Task: estimate the r²SCAN result for BeScAlSe4 (I-4).
Answer: formation energy per atom -1.2 eV/atom

Q: What does r²SCAN+rVV10+SOC give for CdGe2I6 (C2/m)?
A: The formation energy per atom is -0.7 eV/atom.

Task: estimate the GGA-PBEsol result for CdMnTe2 (cadmium manganese telluride) (Pmm2, #25) (remark: not the ground state).
Answer: formation energy per atom -0.1 eV/atom

Task: estimate the HSE result for ScSnTe (scandium tin telluride) (P4/nmm, #129).
Answer: formation energy per atom -0.9 eV/atom